Calculated properties

formula & space group & method & ρ [g cm⁻³] & energy relative to the most stable decomposition products [meV per atom] & cohesive energy (E_coh) [eV per atom] \\
\hline
AlBO3 & Cc & DFT (r2SCAN) & 2.84 & 111 & 6.51 \\